First-principles data

- rutile tin dioxide, Pd(Sn), charge -1, spin 1/2, about C2h symmetry, nucleus: Sn with 6 O at 2.05 to 2.08 Å, 3.69 Å from the atom with the most spin, mean of 4 alike: DFT-HSE06 (remark: the isotropic part lacks core polarization) Fermi contact term of the ¹¹⁹Sn hyperfine interaction -32.5 MHz, A_dip(¹¹⁹Sn) (A∥ = A_iso + 2A_dip) -1.31 MHz